Computed values

Task: estimate the DFT-r2SCAN result for Mg in hcp Ru at the symmetric tilt grain boundary with boundary plane (11-23) and rotation axis [1-100] (solute on the roomiest Ru site, 0.83 nm² of boundary per solute atom) (remark: this method missed its lab check).
Answer: solute binding energy relative to a substitutional site in bulk Ru, negative if bound -1.29 eV